* Ge/Ce co-doped tetragonal Hf0.5Zr0.5O2 (P42/nmc) with 6.25% Ge and 6.25% Ce on the cation sites, cell and ions relaxed to zero stress, single Hf14Zr14Ge2Ce2O64 SQS cell: r2SCAN+rVV10 mean Born effective charge of Ge 3.81 e, mean Born effective charge of Hf 5.34 e, mean Born effective charge of Zr 5.42 e, mean Born effective charge of Ce 5.40 e, mean Born effective charge of O -2.64 e